Computed values

CdSnS2 in P63mc, (11-20) surface, 9.9 Å film | GAM (remark: doubtful: it includes the strain energy of another functional's geometry) | surface formation energy 0.1 J/m2